{"formula": "ZnPS3", "sg": "C2/m", "case": "neutral Zn_P defect, 30-atom simulation cell", "xc": "PBE+D3(BJ)", "avg. 1NN radial relaxation around the defect (+ outward, − inward) [Å]": 0.283, "largest host-atom relaxation distance [Å]": 0.512}
{"formula": "ordered InSb0.25As0.25P0.5", "sg": "P-42m", "xc": "PBE+D3(BJ)", "V/N [Å³/atom]": 28.8}
{"formula": "Al3GaIn2N6", "sg": "P3m1", "case": "Ge_N defect (site 6 of 6), 1 out of 18", "xc": "r²SCAN", "a [Å]": 3.300, "unit-cell edge length c [Å]": 16.27, "average distance from the dopant site to its 4 nearest neighbors [Å]": 2.417, "relative variation of the volume per atom [%]": 4.604}
{"formula": "MnO2", "sg": "P4_2nm", "case": "H_O defect, 1 out of 24", "xc": "r²SCAN", "cell spin magnetic moment [μ_B]": 1, "maximum local spin moment [μ_B]": 2.895}